Calculated properties

Q: What does r2SCAN meta-GGA give for Sr3O2 (space group P4/mmm)?
A: The ρ_calc is 3.82 g/cm^3, the energy relative to competing phases is 28 meV per atom, the E_coh per atom is 4.57 eV atom⁻¹ and the density of states at the Fermi energy is 0.17 per eV per atom.